| formula | symmetry | functional | remark | formation energy per atom [eV/atom] |
|---|---|---|---|---|
| orthorhombic Zr₂Co₂Ag | Immm | GGA-PBEsol | - | -0.23 |
| orthorhombic ZrSc₂Pt₃In₃ | Amm2 | HSE | - | -1.06 |
| rhombohedral CrPt₂Al₄ | R3̄m | vdW-DF2 | doubtful: it includes the strain energy of another functional's geometry | -0.77 |
| orthorhombic Cd₄AsSe₂I | Aem2 | revTPSS | doubtful: it includes the strain energy of another functional's geometry | -0.37 |